Simulation summary

When ordered Hf0.5Zr0.5O2 (P-4m2) ([110] axis strained uniaxially by +0.8%) is calculated with WC, the mean electron effective mass is 0.86 m_e.
When Cs3NbO8 (I-42m) is calculated with DFT (PBEsol), the mean electron effective mass is 2.02 m_e.
We ran GLLB-SC on GaAl2N3 (Cm) (-2.4% uniaxial strain along [100]) and found that its mean electron effective mass is 0.28 m_e.
We ran PBE+D3 on MgZnO2 (P3m1) (-0.8% uniaxial strain along [0001]) and found that its mean electron effective mass is 0.26 m_e.